- gas-phase reaction SnH3(OSiMe3) → SnH2 + SiMe3(OH): CCSD(T)//PBE0-D3(BJ) (remark: not checked against measurements) one-step enthalpy of the transition state relative to the reactants at 298 K 204.2 kJ/mol
- alpha-Al2O3 in R-3c, F on O's site next to Mg on Al's site, in its lowest form at each charge: HSEsol (remark: the pair may not be bound; not checked against measurements) charge-state -2 relaxation volume, Fermi level pinned to the valence band edge 10.8 Å^3, defect relaxation volume in charge state -2 at EF = E_CBM -5.1 Å^3, sensitivity of the defect formation energy to biaxial tensile strain in the (001) plane, charge state -2, electron chemical potential at the VBM -493 meV/%, rate of change of the formation energy with uniaxial-stress tensile strain along [100], q = -2, Fermi energy at the valence band edge, lowest value over orientations -192 meV/%, max. dE_f/dε over orientations (uniaxial stress ∥ [100], tensile ε > 0, q = -2, EF = E_VBM) -156 meV/%
- SiF3–CH3 + OH⁻(aq) (Si–C cleavage, low-k SiCOH cluster model), 4 further explicit waters, etchant at 1 mol/L, associative path: LC-ωPBE-D3(BJ)/SMD//B3LYP-D4 (remark: this method missed its lab check) Gibbs energy of activation at 25 °C taken as the largest increase from the reactants or any preceding minimum 133.2 kJ/mol, log10 k (Eyring, per bond, k in s⁻¹, 25 °C, 1 M etchant) -10.5
- m-HfO2 (010) slab in vacuum (P21/c, 7 cation layers), bare: one-shot HSE06 on r²SCAN+rVV10 orbitals and geometries (remark: not checked against measurements) surface energy per unit area (mean of both faces) 1.5 J m⁻², E − E(bulk monoclinic P21/c) 344.6 meV per cation
- the aqueous conversion of [MoO3(C2H3O2)]⁻ (tetrahedral, singlet, ligand bound by 1 carboxyl O) to [MoO3(C2H3O2)(H2O)]⁻ (octahedral, singlet, ligand bound by 2 carboxyl O), balanced by liquid water; ligand, in any protonation state: acetate: PBE0-D3(BJ)/SMD//B3LYP-D4 with no outer waters (remark: not checked against measurements) Gibbs energy change under standard-state conditions at 25 °C 16.0 kJ/mol
- isolated system of one neutral iron atom and one neutral molybdenum atom, lowest electronic state found, head-on collision, by centre-of-mass energy: scalar-relativistic Hartree-Fock (remark: not checked against measurements) apsis of the collision at 10 eV 1.632 angstrom, apsis of the collision at 30 eV 1.281 angstrom, apsis of the collision at 100 eV 1.010 angstrom, apsis of the collision at 300 eV 0.798 angstrom, apsis of the collision at 1000 eV 0.598 angstrom, apsis of the collision at 3000 eV 0.4164 angstrom
- amorphous phase of In-Ga-Zn-O with 2:2:1 cation stoichiometry, O atom (bonded to 2 Ga and 1 Zn; 2.70 Å from the defect) at interstitial H (charge -1; as a hydroxyl; nearest metals Zn at 2.4 Å, Ga at 2.5 Å, In at 2.5 Å, In at 3.0 Å and Ga at 3.2 Å): r2SCAN meta-GGA (remark: such values missed their lab check; a learned potential made the glass; it may ionize in a larger cell; metals trap two of the electrons, and in HSE06 such forms are almost never as stable as charge +1) NQCC C_Q for ¹⁷O 4.88 MHz, quadrupolar asymmetry 0.16
- amorphous phase of In-Ga-Zn-O with 1:3:2 cation stoichiometry, In atom (bonded to 5 O; 3.68 Å from the defect) at interstitial H (charge -1; as H on metal; nearest metals Ga at 1.6 Å, Ga at 2.5 Å, Zn at 2.8 Å, Zn at 2.9 Å and Zn at 3.4 Å): r2SCAN meta-GGA (remark: such values missed their lab check, which had only other elements; a learned potential made the glass; usually not the lowest form at this charge; includes a lasting rearrangement of the glass) indium-115 quadrupolar coupling C_Q -316 MHz, quadrupolar asymmetry 0.69
- amorphous InGaZnO4, H atom (neighbours Ga at 1.66 Å (which has 3 O), Zn at 1.86 Å (3 O); nearest O at 2.74 and 2.77 Å) at an O vacancy holding one H (charge +1; as H on metal; the missing O was bonded to 1 In, 1 Ga and 1 Zn; nearest metals Ga at 2.0 Å, Zn at 2.0 Å, In at 2.5 Å, Zn at 3.2 Å and In at 3.4 Å): LAK on r²SCAN geometries (remark: such values missed their lab check, which had only other elements; a learned potential made the glass) ²H quadrupole coupling constant C_Q 0.051 MHz, quadrupolar asymmetry 0.52
- surface reaction CH2CHCHC_ads → CHCHCHC_ads + H_ads on single-crystal Rh(211): rev-vdW-DF2 transition-state C–H bond length for the bond being broken 1.50 angstrom, magnitude of the TS imaginary frequency with the slab atoms held fixed 774 1/cm, net atomic Bader charges summed over the adsorbate in the transition state -0.50 e, ZPE correction to Ea,fwd -0.17 eV
- MgIn3 in Pm-3m, No. 221, averaged over orientations, single crystal with fully diffuse surfaces: r²SCAN with spin–orbit coupling + a Boltzmann size-effect model (remark: not checked against measurements; its bulk resistivity comes from a calculation that missed its lab check) square-wire resistivity at 295 K and 5 nm linewidth 27.5 μΩ cm, square-wire resistivity at 295 K and 10 nm linewidth 17.8 μΩ cm, square-wire resistivity at 295 K and 20 nm linewidth 12.8 μΩ cm, square-wire resistivity at 295 K and 50 nm linewidth 9.96 μΩ cm
- gaseous Mg(NHMe)2, name: bis(methylamido)magnesium: ωB97X-D3(BJ) vibrational zero-point energy 2.903 eV
- hydrogen-terminated Si(001)-2×1 surface, reaction SiH3CH3(g) + H* → SiH2CH3* + H2(g) (exchange with a surface group; the two bonds swap partners) at a surface Ge atom next to Ge, 2.36 nm² cell: r²SCAN+rVV10 (remark: its k-points omit Γ, so the gap may be too wide) theoretical E_gap (thin slab, incl. surface states, before reaction) 1.99 eV, theoretical band gap of the thin slab at the transition state (surface states included) 1.40 eV, theoretical HOMO–LUMO gap of the thin slab after reaction (including surface states, any gaseous by-product removed) 1.99 eV
- amorphous In-Ga-Zn oxide (In:Ga:Zn = 3:1:2), O atom (bonded to 4 In at 2.14 to 2.22 Å), defect-free, quenched sample 7: r2SCAN meta-GGA (remark: such values missed their lab check; a learned potential made the glass) NQCC C_Q for ¹⁷O -2.05 MHz, quadrupolar asymmetry 0.79
- otherwise H-covered Si(001)-2×1 with rebonded SB steps, reaction SiH2Cl2(g) → SiH2Cl* + Cl* (dissociative adsorption) at the two atoms of the upper terrace's last dimer (bare Si and bare Si), 4.73 nm² cell: r²SCAN+rVV10 ZPE contribution to the surface reaction barrier Ea, referenced to the adsorbed reactant -0.01 eV, change in the transition-state energy on including ZPE, versus separated reactants 0.00 eV, change in the pre-reaction adsorption energy on including ZPE 0.01 eV, change in the product's energy relative to the separated reactants on including ZPE 0.02 eV
- surface reaction SiHCl2_ads → SiHCl_ads + Cl_ads on single-crystal Cu(111): rev-vdW-DF2 (remark: not checked against measurements) reaction energy with each species adsorbed separately 0.02 eV
- gas-phase reaction TiMe4 + H2O → TiMe3(OH) + CH4: transition-state theory on ωB97M-V//PBE0-D3(BJ) (remark: not checked against measurements; the barrier from the reactants' complex may be much higher) log10 k_eff (s⁻¹) per molecule at 100 Pa co-reactant pressure and 200 °C 0.7, log10 k_eff (s⁻¹) per molecule at 100 Pa co-reactant pressure and 300 °C 1.1, log10 k_eff (s⁻¹) per molecule at 100 Pa co-reactant pressure and 400 °C 1.4
- HNMe2 adsorbed on bare TiN(111), ending in Ti, coverage 1.08 per nm², intact: r²SCAN+rVV10 (remark: the slab's magnetism is unchecked; the slab's magnetism is probably much exaggerated; at best metastable, as a reacted form is lower in r2SCAN+rVV10) net Bader charge of the adsorbate -0.10 e, ΔΦ -0.99 eV, magnitude of the net Hirshfeld spin moment on the adsorbate 0.26 μB
- CO2(ads) → CO(ads) + O(ads) on Si-terminated IrSi(011) (axes b < a < c): optB88-vdW//rev-vdW-DF2 (remark: not checked against measurements) reaction energy with each species adsorbed separately 0.34 eV
- Mo(cyclo[CCHCHCHCH]) adsorbed on Si-terminated Mo3Si(110): r²SCAN+rVV10//rev-vdW-DF2 (remark: the same calculation in rev-vdW-DF2 missed its lab check) formation energy E_f with respect to solid molybdenum and gaseous CH4 and H2 5.55 eV
- B1 magnesium oxide, defect pair of substitutional fluorine on the oxygen site and an interstitial hydrogen atom, charge 0, atom: O with 6 Mg at 2.03 to 2.16 Å, 2.3 Å from the defect: r²SCAN ΔSCF (remark: such values missed their lab check) O 1s BE shift vs. pristine crystal -0.33 eV, initial-state term of ΔEB(O 1s) (defective minus perfect crystal) -0.29 eV, core-hole screening component of the oxygen 1s XPS chemical shift vs. the defect-free crystal -0.04 eV
- gaseous As(NMe2), name: (dimethylamido)arsenic: binary-encounter-Bethe (BEB) theory on Hartree-Fock orbitals with an ωB97M-V threshold (remark: not checked against measurements; a ground state's spin is unsure) total electron-impact ionization cross section at 50 eV 11.3 Å², total electron-impact ionization cross section at 70 eV 11.7 Å², total electron-impact ionization cross section at 100 eV 11.2 Å², total electron-impact ionization cross section at 200 eV 8.65 Å², total electron-impact ionization cross section at 500 eV 4.97 Å², total electron-impact ionization cross section at 1000 eV 2.99 Å²
- O₂Si-back-bonded Si dangling bond near the SiO2/Si(110) interface, 1.4 Å into the amorphous SiO2 from interface 1, total charge 0, reaction: Si-H + H2O → Si-OH + H2: r2SCAN meta-GGA (remark: one path at one site in one model; not checked against measurements) E_rel of the initial state (ref. charge-neutral passivated site alone and free H2O) -0.42 eV, TS energy vs. isolated neutral passivated site + H2O(g) 1.23 eV
- 4H-polytype SiC, (000-1) surface with bilayer steps, remaining dangling bonds terminated by H, reaction H2O(g) → OH* + H* (dissociative adsorption; OH goes to the Si atom and H to the C atom) at an atom of a step's edge and a top atom bonded to it (bare Si and bare C), 2.62 nm² cell: ωB97M-V//r²SCAN+rVV10 (remark: not checked against measurements) adsorption energy of the reactant before it reacts (negative values mean binding) -1.03 eV, product energy referenced to the separated reactants -3.95 eV